First-principles data

AgGaOS (space group P3m1) / GGA-PBE / E_f -0.53 eV per atom
ordered W0.5Mo0.5Pt (space group Pm) / PET-MAD-S 1.6 (machine-learned potential) / E_f -0.20 eV per atom
Sc3AlN4 (space group C2/m) / GGA-PBE (remark: doubtful: it includes the strain energy of another functional's geometry) / E_f -1.73 eV per atom
La2PdAuSi4 (space group Amm2) / WC (remark: doubtful: it includes the strain energy of another functional's geometry) / E_f -0.61 eV per atom
Hf2ZrO6 (space group P-3m1) / GGA-PBE (remark: doubtful: it includes the strain energy of another functional's geometry) / E_f -3.45 eV per atom
BaPb3Al2Nb2O12 (space group I4mm) / r2SCAN+rVV10 / E_f -2.63 eV per atom
In2Ga2PAs3 (space group R3m) / optB88-vdW / E_f -0.28 eV per atom
RuCoNiSi6 (space group I4mm) / optB86b-vdW (remark: doubtful: it includes the strain energy of another functional's geometry) / E_f -0.35 eV per atom
Mg2Zn3O5 (space group Cm) / SevenNet-l3i5 (machine-learned potential) / E_f -1.91 eV per atom
Pt2PdNiSi4 (space group Pm) / GGA-PBEsol / E_f -0.64 eV per atom
KAlNb2O6 (space group P4/mmm) / MACE-MPA-0 (machine-learned potential) / E_f -2.25 eV per atom
Co3Ag3Sn2 (space group R3m) / RPBE (remark: doubtful: it includes the strain energy of another functional's geometry) / E_f 0.42 eV per atom
In3GaAl2N6 (space group P3m1) / PET-OMat-S (machine-learned potential) / E_f -0.45 eV per atom
ScAgSTe (space group Pmm2) / r²SCAN / E_f -1.06 eV per atom
Cd4SeTe3 (space group R3m) / GGA-PBEsol / E_f -0.41 eV per atom
Mg5ZnSSe5 (space group Pm) / PET-OMat-S (machine-learned potential) / E_f -1.17 eV per atom
ordered Mg0.75Zn0.25O (space group P4/mmm) / GGA-PBE / E_f -2.37 eV per atom
Os2FeSn (space group Fm-3m) / PET-OMat-S (machine-learned potential) / E_f 0.39 eV per atom
Pb3HfTi2O9 (space group P4/mmm) / GGA-PBE / E_f -2.35 eV per atom
Ca2LaMn3O7 (space group Pmmm) / PBE+U / E_f -2.59 eV per atom
Pt2CuIn (space group P4/mmm) / TPSS (remark: doubtful: it includes the strain energy of another functional's geometry) / E_f -0.37 eV per atom
ordered Hf0.5Ti0.5N (space group P-6m2) / GGA-PBE / E_f -1.63 eV per atom
ordered W0.5Mo0.5O3 (space group P4cc) / r²SCAN / E_f -2.20 eV per atom
GaBAs2 (space group R3m) / GGA-PBE / E_f 0.04 eV per atom